Simulation summary

r²SCAN with half a core hole run on amorphous In-Ga-Zn oxide (In:Ga:Zn = 2:3:1), O atom (neighbours Ga at 1.82 Å (which has 3 O), Zn at 1.97 Å (4 O), In at 2.26 Å (6 O); 1.74 Å from the defect) at an O vacancy (charge 0; the missing O was bonded to 1 In, 1 Ga and 1 Zn; nearest metals Ga at 1.4 Å, Zn at 2.0 Å, In at 2.0 Å, In at 3.3 Å and Zn at 3.4 Å), 1 eV broadening, energy scale calibrated to ZnO's measured peak (remark: not checked against measurements; a learned potential made the glass) finished: O K-edge absorption intensity at the top of peak 1 of 5 (as a cross section) = 0.88 Mb, maximum cross-section σ_max of O K-edge absorption peak 2 of 5 = 0.86 Mb, O K-edge absorption cross section at the 3rd of 5 peaks = 0.94 Mb, O K-edge XAS intensity at the top of peak 4 of 5 (as a cross section) = 0.74 Mb, O K-edge XAS intensity at the top of peak 5 of 5 (as a cross section) = 0.47 Mb
r²SCAN+rVV10 run on an O vacancy near the interface of orthorhombic HfO2(100) on amorphous SiO2, 5.0 Å into the amorphous SiO2 from interface 1, total charge 0, reaction: Si-Si + H2O → Si-OH + H-Si (remark: one path at one site in one model; may include a change elsewhere in the stack; not checked against measurements) finished: TS energy referenced to the separated reactants, neutral site and gas-phase H2O = 0.68 eV